{"compound": "La2RuAlO6", "space_group": "I4/m", "method": "LDA+U", "computed energy band gap [eV]": 0.00}
{"compound": "α′-Ag3In", "space_group": "#221", "method": "PBE+D3(BJ)", "remark": "doubtful", "density of states within about 0.2 eV of the Fermi energy [states/eV per atom]": 0.300}